Calculated properties

Rb<sub>5</sub>CuPu<sub>6</sub>Cl<sub>36</sub> (P3, #143) by r2SCAN+U → mean atomic volume 33.2 Å3/atom